When CsK2AsO4 (space group I-42m) (+1% uniaxial strain parallel to [110]) is calculated with HSE06+BSE, the lowest direct exciton binding energy is 1.193 eV and the RI at 589 nm (incl. excitons) is 1.725.
When Ba2NbSnO6 (space group P4/mmm) is calculated with N12, the density of electronic states g(E) within roughly 0.2 eV on either side of the Fermi level is 0.225 states/eV per atom.